| Compound | Space group | experiment | Method | Remark | Result |
|---|---|---|---|---|---|
| tetragonal pentatungsten trisilicide (110)/cubic aluminum phosphide (110) | - | - | r2SCAN+rVV10 | this method failed a lab check: work of separation | work per unit area to separate the interface into two free surfaces 2.25 J m⁻² |
| orthorhombic lead zirconate (100)/γ-AgI(110) heterostructure | - | - | r2SCAN+rVV10 with HSE06 band edges | - | valence band discontinuity ΔEv (positive if higher in PbZrO3) -0.305 eV; conduction band discontinuity ΔEc (positive if higher in PbZrO3) 0.952 eV |
| P-3m1 ZrS2(0001) on I4/mmm Ca4Sb2O(001) | - | - | r2SCAN+rVV10 with HSE06 band edges | - | valence band discontinuity ΔEv (positive if higher in ZrS2) -1.74 eV; conduction band discontinuity ΔEc (positive if higher in ZrS2) -1.43 eV |
| orthorhombic barium metasilicate (001)/hexagonal beryllium oxide (10-10) | - | - | r2SCAN+rVV10 | - | work per unit area to separate the interface into two free surfaces 1.47 J m⁻²; shortest distance across the interface 1.65 Å; interface dipole barrier -2.47 eV |
| rock-salt terbium arsenide (100)/cubic germanium(100) | - | - | r2SCAN+rVV10 | - | shortest distance across the interface 2.54 Å; interface dipole barrier -0.615 eV |
| Ba2MgAsP | Cmc2_1, No. 36 | - | DFT (r2SCAN) | - | density 4.24 g/cm³; signed distance to the hull of all other phases (positive above) 0 meV per atom; cohesive energy 3.65 eV atom⁻¹ |
| monoclinic tantalum diantimonide (001)/orthorhombic AlInN2(110) [wurtzite (10-10)] | - | - | r2SCAN+rVV10 | - | shortest distance across the interface 1.99 Å; interface dipole barrier 0.0170 eV |
| half-Heusler niobium iron antimonide (110)/tetragonal copper indium diselenide (110) | - | - | r2SCAN+rVV10 | - | work per unit area to separate the interface into two free surfaces 2.07 J m⁻²; shortest distance across the interface 2.37 Å; interface dipole barrier -0.200 eV |
| rhombohedral Ga3PO7(11-20)/cubic silicon(111) | - | - | r2SCAN+rVV10 | - | work per unit area to separate the interface into two free surfaces 2.44 J m⁻²; shortest distance across the interface 1.72 Å; interface dipole barrier -0.688 eV |
| lanthanum indate/strontium stannate heterojunction, coherently strained to (001)-oriented SrSnO3 | - | - | a dielectric-dependent hybrid + SOC | this method failed a lab check: barrier for electrons | conduction band discontinuity ΔEc (positive if higher in SrSnO3) -1.39 eV |
| cubic AuZn(100)/cubic calcium oxide (100), fit 2 | - | - | r2SCAN+rVV10 | this method failed a lab check: work of separation | work per unit area to separate the interface into two free surfaces 1.14 J m⁻² |
| Im-3m Nb(110) on Fm-3m NaF(100), fit 2 | - | - | r2SCAN+rVV10 with HSE06 band edges | this method failed a lab check: a barrier's change between two metals on one substrate | φBn 3.16 eV; φBp 5.68 eV |
| orthorhombic strontium bismuth tantalate (100)/tetragonal strontium disulfide (112) heterostructure | - | - | r2SCAN+rVV10 with HSE06 band edges | - | valence band discontinuity ΔEv (positive if higher in SrBi2Ta2O9) -2.89 eV; conduction band discontinuity ΔEc (positive if higher in SrBi2Ta2O9) -1.53 eV |
| monolayer ZrSe2 on Rh(110) | - | - | r2SCAN+rVV10 with HSE06 band edges | the sheet didn't stay whole; this method failed a lab check: a barrier's change between two contacts, against spectra | φBn 0.481 eV; φBp 0.561 eV |
| amorphous Hf0.9Zr0.1O2 on 4H-SiC | - | - | dielectric-dependent PBE0 | a learned potential made the glass | computed Eg (insulator) 6.12 eV |
| face-centered cubic silver(111)/rhombohedral RbSmO2(10-14) | - | - | r2SCAN+rVV10 | this method failed a lab check: work of separation | work per unit area to separate the interface into two free surfaces 0.660 J m⁻² |
| cubic calcium fluoride (111)/orthorhombic barium titanate (100) heterostructure, fit 3 | - | - | r2SCAN+rVV10 with HSE06 band edges | - | valence band discontinuity ΔEv (positive if higher in CaF2) -2.10 eV; conduction band discontinuity ΔEc (positive if higher in CaF2) 3.88 eV |
| P63mc ZnO(11-20) on F-43m AlAs(110) | - | - | r2SCAN+rVV10 | - | work per unit area to separate the interface into two free surfaces 1.41 J m⁻²; shortest distance across the interface 1.76 Å; interface dipole barrier -0.391 eV |
| Fm-3m Cu(110) on Pm-3m SrZrO3(110), fit 2 | - | - | r2SCAN+rVV10 with HSE06 band edges | this method failed a lab check: a barrier's change between two metals on one substrate | φBn 1.12 eV; φBp 3.73 eV |
| orthorhombic Ta5B6(010)/rhombohedral KPrTe2(10-14) | - | - | r2SCAN+rVV10 | - | shortest distance across the interface 2.43 Å |
| cubic lead selenide (100)/cubic barium sulfide (100) | - | - | r2SCAN+rVV10 | - | work per unit area to separate the interface into two free surfaces 0.779 J m⁻²; shortest distance across the interface 3.11 Å; interface dipole barrier 1.31 eV |
| β-Ga2O3/β-AlGaO3 heterojunction, coherently strained to (010)-oriented β-Ga2O3 | - | - | a dielectric-dependent hybrid + SOC | - | conduction band discontinuity ΔEc (positive if higher in β-AlGaO3) 1.06 eV; computed band gap of β-Ga2O3 5.04 eV; computed band gap of β-AlGaO3 6.12 eV |
| F-43m SiC(110) on F-43m ZrCoBi(110) | - | - | r2SCAN+rVV10 with HSE06 band edges | - | valence band discontinuity ΔEv (positive if higher in SiC) -0.839 eV; conduction band discontinuity ΔEc (positive if higher in SiC) 0.0898 eV |
| B2 ErMg(110)/monoclinic copper germanium sulfide (010) interface | - | - | r2SCAN+rVV10 with HSE06 band edges | this method failed a lab check: a barrier's change between two metals on one substrate; 4f levels left out | φBn 0.244 eV; φBp 0.986 eV |
| CaHg3 | P6_3/mmc, No. 194 | - | DFT (r2SCAN) | - | shear modulus 9 GPa; Young's modulus 26 GPa |
| P63/mmc Co(0001) on I41/amd Sn(100) | - | - | r2SCAN+rVV10 | - | work per unit area to separate the interface into two free surfaces 2.56 J m⁻²; shortest distance across the interface 2.51 Å; ΔΦ (Co relative to Sn) 0.969 eV |
| Fm-3m TiN(100) on Pm-3m CsCl(110) | - | - | r2SCAN+rVV10 | - | shortest distance across the interface 2.92 Å; interface dipole barrier 1.11 eV |
| cubic potassium hexafluorosilicate (110)/cubic germanium(110) heterostructure | - | - | r2SCAN+rVV10 with HSE06 band edges | - | valence band discontinuity ΔEv (positive if higher in K2SiF6) -6.09 eV; conduction band discontinuity ΔEc (positive if higher in K2SiF6) 3.45 eV |
| bcc potassium(110)/cubic silicon(110) interface | - | K on Si: Schottky barrier for electrons 0.73 eV ((111) face, 80 K, n-type Si, polycrystalline metal, UHV cleaved, C-V) | r2SCAN+rVV10 with HSE06 band edges | this method failed a lab check: a barrier's change between two metals on one substrate | φBn 0.789 eV; φBp 0.327 eV |
| bcc molybdenum(100)/cubic zirconium nitride (100) | - | - | r2SCAN+rVV10 | - | work per unit area to separate the interface into two free surfaces 5.62 J m⁻²; shortest distance across the interface 2.15 Å; ΔΦ (Mo relative to ZrN) 1.71 eV |
| P42/mnm TaO2(100) on I4/mmm Ba2HfS4(001) | - | - | r2SCAN+rVV10 | - | shortest distance across the interface 2.40 Å; interface dipole barrier 1.92 eV |
| trigonal titanium diselenide (0001)/monoclinic yttrium niobate (010) interface | - | - | r2SCAN+rVV10 with HSE06 band edges | this method failed a lab check: a barrier's change between two metals on one substrate | φBn 2.27 eV; φBp 2.91 eV |